HSE06 hybrid DFT predicts that PbGe [C2/m] (at 2 GPa) has an average volume per atom of 30 Å3/atom.

r2SCAN meta-GGA gives B19 MoRh (remark: without LO-TO splitting) a top zone-centre optical mode of 218 cm⁻¹.